Simulation summary

Within r2SCAN+rVV10, the reaction Si-O + CH3OH → Si-OCH3 + H-O of one molecule with one Si-O bond in organosilicate glass (SiCOH) with CH2 as a quarter of its bridges (modelled as Si32C16O48H32) (at one 1.64 Å bond picked for a low transition state, with the attacked Si bonded to 3 O and 1 C, and the leaving O to 2 Si at an angle of 131° to the bond, with the molecule beside it, before it reacts) (remark: the glass is a bond-switching model) is found to have an atoms-in-molecules (AIM) charge on the Si undergoing attack of 3.14 e, a net Bader charge on the departing O of -1.64 e, an atoms-in-molecules (AIM) net charge of the molecule's oxygen of -1.20 e and a Bader charge on the transferred H atom of 0.62 e.